Simulation summary

crystal, space group, case, method, result
HfTaVSi6, #3, "As-on-Si substitution (As_Si) (next to 1 Hf, 5 Si, 1 Ta and 3 V), 1 in every 24 substituted", r2SCAN, average DOS within approximately ±0.4 eV of the Fermi level 0.282 states/eV per atom
In3Ga3P2Sb4, #8, "neutral Sb-on-Ga antisite (Sb_Ga) (next to 2 P and 2 Sb), simulation box of 36 atoms", PBEsol, average DOS within approximately ±0.4 eV of the Fermi level 0.128 states/eV per atom
4H(b)-TaSe2, -, "vanadium-on-Ta substitution (site 2 of 2), 25% V substitution", LDA, average DOS within approximately ±0.4 eV of the Fermi level 0.561 states/eV per atom; maximum site-projected spin moment 0.655 Bohr magnetons
LaY3Ag4O4, #107, -, r2SCAN, average DOS within approximately ±0.4 eV of the Fermi level 0.203 states/eV per atom; LaAgO–YAgO mixing energy (P4/nmm endmembers as reference) 6.02 meV/atom
LaPt3Sn, #3, "Ga-on-Sn substitution (Ga_Sn), 1 in every 6 substituted", HISS, average DOS within approximately ±0.4 eV of the Fermi level 0.336 states/eV per atom
PtAl3, Cmcm, "neutral Pt vacancy, 32-atom cell", PBEsol, average DOS within approximately ±0.4 eV of the Fermi level 0.290 states/eV per atom
Sc2Sn3Bi, I41/amd, "Ge substituting for Sn (next to 2 Bi, 6 Sc and 4 Sn), 1 in 12", LDA, average DOS within approximately ±0.4 eV of the Fermi level 0.472 states/eV per atom
Nb2WSi3C6, P3m1, "Ge substituting for C (site 1 of 6), 1 in 24", HSE06, average DOS within approximately ±0.4 eV of the Fermi level 0.200 states/eV per atom
Sr4Mg3, Cmmm, "Ag substituting for Mg, 1 in 12", HISS, average DOS within approximately ±0.4 eV of the Fermi level 0.864 states/eV per atom
HfTaFe4, #216, "Al-on-Fe substitution (Al_Fe), 1 in every 16 substituted", PBEsol, average DOS within approximately ±0.4 eV of the Fermi level 1.029 states/eV per atom; spin polarization around the Fermi energy -14.55 %; maximum site-projected spin moment 1.595 Bohr magnetons
ZrPd6Zn, #123, "neutral Pd vacancy (V_Pd) (site 2 of 2), simulation box of 32 atoms", r²SCAN+D3(BJ), average DOS within approximately ±0.4 eV of the Fermi level 0.520 states/eV per atom
Ti2TaNbN4, I4/mmm, "S substituting for N (next to 1 Nb, 1 Ta and 4 Ti), 1 in 20", PBEsol, average DOS within approximately ±0.4 eV of the Fermi level 0.432 states/eV per atom